Task: estimate the HSE06-D3(BJ)//r2SCAN+rVV10 result for the etch step (*O)3SiF + HF(g) + HF(g) → (*O)2SiF2 + *OH + HF(g) (HF breaking the Si-O back bond, with a second HF as the proton's relay) on amorphous SiO2 (4.1 OH/nm²) (one Si at the site coordinated before the step to F at 1.59 Å and O at 1.60, 1.62 and 1.63 Å, 1.45 nm² simulation cell) (remark: not checked against measurements; one patch of a glass that a learned potential made; one site of one small amorphous model; the reference surface relaxed to a lower form; the surface is metastable, as it has a lower form).
Answer: joint adsorption energy of both molecules prior to reaction, with negative values for bound states -1.15 eV, reaction energy from the separated reactants to the separated products -1.01 eV, ΔE_rxn (separated reactants → separated products, most favourable site found) -1.54 eV and energy change from the separated reactants to the products as adsorbed, desorption not included -1.43 eV

Task: estimate the ωB97M-V//r2SCAN+rVV10 with a CCSD(T) cluster correction result for the reaction N-SiH2Cl* + NH3 + NH3 → N-SiH2(NH2)* + NH3·HCl (co-reactant's ligand exchange; following N-H* + SiH2Cl2 → N-SiH2Cl* + HCl; the grafted Si is bonded to one NH of the surface) on NH2/NH-terminated β-Si3N4(0001) (6.0 NH2 nm⁻², 6.0 NH nm⁻²) (lateral cell area of 1.50 nm²) (remark: not checked against measurements).
Answer: energy of co-adsorbing both molecules ahead of reaction (negative when bound) -0.61 eV and E_rxn with the gaseous product still adsorbed, relative to the separated reactants -0.41 eV